Calculations on the reaction C2H5S* → C2H5* + S* at a full inhibitor layer of diethyl sulfide (bound by Et2S → C2H5S* + C2H5*; 2.6 per nm²) on clean Mo(110) surface (1.54 nm² cell) with r2SCAN+rVV10 (remark: other bonds change too; the reference surface relaxed to a lower form) yield an atoms-in-molecules (AIM) charge of the reacting Mo atom at the transition state of 0.29 e, an atoms-in-molecules (AIM) charge of the reacting C atom at the transition state of -0.20 e and an atoms-in-molecules (AIM) charge of the reacting S atom at the transition state of -0.77 e. Calculations on the reaction O-H* + MoCl5 → O-MoCl4* + HCl at a full inhibitor layer of 2,2,6,6-tetramethyl-3,5-heptanedione (enol) (bound by Hthd + OH* → C11H19O2* + H2O; 1.4 per nm²) on amorphous SiO2 with 4.1 OH per nm² (1.45 nm² cell) with r2SCAN+rVV10 (remark: one patch of a glass that a learned potential made; the reference layer relaxed to a lower form; the slab has a lower form) yield an atoms-in-molecules (AIM) charge of the reacting Mo atom at the transition state of 2.23 e and an atoms-in-molecules (AIM) charge of the reacting Cl atom at the transition state of -0.54 e.